## HfSi2C3 in No. 156
MACE-MPA-0 (machine-learned potential) results
mean atomic volume: 12 Å³ per atom